First-principles data

We ran r2SCAN+D3(BJ) on Hf$_2$Ti$_2$SnS$_{10}$ in C2/m, No. 12 (at 6 GPa) and found that its lattice parameter along the a axis is 21.15 Å, its lattice parameter b is 3.475 Å, its c-axis lattice parameter is 8.094 Å, its ρ is 5.221 g/cm3, its mean distance to the closest neighbouring atom is 2.434 Å and its shortest center-to-vertex distance in the Sn coordination polyhedron is 2.497 Å.
We ran r2SCAN+D3(BJ) on S in P$\bar{1}$, No. 2 (at 1 GPa) and found that its lattice parameter along the a axis is 5.275 Å, its lattice parameter b is 9.509 Å, its c-axis lattice parameter is 14.12 Å, its ρ is 2.191 g/cm3, its mean distance to the closest neighbouring atom is 2.043 Å and its shortest center-to-vertex distance in the S coordination polyhedron is 2.039 Å. As measured, S (rhombic α, Fddd) at ambient pressure has a density of 2.07 g/cm³ (293 K).